DFT results

We ran TM on Fe<sub>3</sub>Co<sub>3</sub>Pd<sub>2</sub> (space group P4mm) (12 GPa) and found that its net magnetic moment μ is 1.75 Bohr magnetons per atom.